First-principles data

## surface reaction CH2CC(ad) → CH2(ad) + C2(ad) on Si-terminated MoSi2(10-11) (hexagonal phase)
RPBE//rev-vdW-DF2 results
remark: the surface itself rearranges; the barrier may be too low, as DFT didn't follow the whole path
transition-state energy relative to the adsorbed reactant: 1.15 eV

## amorphous InGaZnO4 (cooled at 270 K/ps), O atom (neighbours Ga at 1.88 Å (which has 3 O), Zn at 2.07 Å (4 O), In at 2.34 Å (6 O), In at 2.39 Å (5 O); 2.88 Å from the defect) at an O vacancy holding one H (charge +1; as H on metal; the missing O was bonded to 1 In and 2 Ga; nearest metals Ga at 1.8 Å, Ga at 2.0 Å, In at 2.5 Å, In at 3.2 Å and Zn at 3.2 Å)
HSE06 on r²SCAN geometries results
remark: such values missed their lab check; a learned potential made the glass; includes a lasting rearrangement of the glass
C_Q(¹⁷O): -3.57 MHz
quadrupole asymmetry parameter η: 0.28